Simulation summary

[r2SCAN+rVV10] slab model of the antipolar orthorhombic Pbca ZrO₂ (001) surface (free-standing, 6 cation layers), top and bottom surfaces each with 2 H₂O added per 53 Å², Miller indices of the 10.1 × 5.3 × 5.1 Å cell (remark: this method missed its lab check): surface energy per unit area (mean of both faces, relative to the crystal and free H2O at 0 K) = 0.61 J/m², E_ads per H₂O on the clean slab (negative if exothermic) = -2.336 eV
[r2SCAN on r2SCAN+rVV10 geometries] vacuum-separated HfO₂ (101) slab containing 5 cation planes and constructed from the tetragonal structure (space group P42/nmc), top and bottom surfaces each with 5 H₂O added per 45 Å², Miller indices of the 3.6 × 3.6 × 5.2 Å cell (remark: the same calculation in r2SCAN+rVV10 missed its lab check; it may have no barrier to the lower form; only metastable): surface energy per unit area (mean of both faces, relative to the crystal and free H2O at 0 K) = -0.58 J/m², E_ads per H₂O on the clean slab (negative if exothermic) = -1.060 eV